Calculated properties

Ba3Bi2TeO9 [P-3c1] by vdW-DF-cx → formation energy -2.06 eV atom⁻¹
C15 Rh₂La [Fd-3m, No. 227] by revPBE → formation energy -0.67 eV atom⁻¹